DFT results

tetragonal Sn2SbSe (space group P4/mmm, tetragonal) was studied in r2SCAN+rVV10, where its N(E_F) equals 0.40 per eV per atom.

Within r2SCAN+rVV10, BaSrAs3 (space group Cmmm) is found to have a reflectance dip wavelength of 600 nm and a reflectance R(λ_dip) of 22 %.

Within r²SCAN, trigonal Ac2TeSF2 (space group P-3m1, trigonal) is found to have an energy above the ground-state hull of 8 meV/atom, a cohesive energy per atom of 5.66 eV per atom, a density ρ of 7.53 g/cc and a spin-orbit-corrected formation energy per atom of -3.312 eV per atom.

Within r²SCAN, orthorhombic ScRuB4 (space group Cmmm, orthorhombic) is found to have a N(E_F) of 0.19 per eV per atom.